According to LDA, trigonal Sn4SiGe3 [#156] has a V/N of 27.8 Å3/atom.

At the GGA-PBE level, orthorhombic lead metastannate (PbSnO3) [#38] shows a lowest q = 0 optical phonon frequency ν_opt (minus sign if imaginary) of -54.80 cm-1, a mean electronic dielectric constant ε∞ of 5.848 and a long-wavelength index of refraction (isotropic average) of 2.418.

According to r²SCAN+D3(BJ), trigonal Al2PAs [#156] (under biaxial strain of +3.6% in the (0001) plane) has a total energy per atom referenced to zero strain of 31.60 meV/atom and an average in-plane stress (σxx + σyy)/2 (tensile > 0) of 6.207 GPa.

According to GGA-PBEsol, cubic NiVSi [#216] (under biaxial strain of +3% in the (111) plane) has a density of electronic states g(E) within roughly 0.2 eV on either side of the Fermi level of 1.338 states/eV per atom, a mean magnitude of the group velocity on the Fermi surface of 1.341 10⁵ m/s, a spin polarisation in the vicinity of the Fermi level of 82.17 %, a largest atomic spin magnetic moment of 0.718 μ_B and an average in-plane stress (σxx + σyy)/2 (tensile > 0) of 9.126 GPa.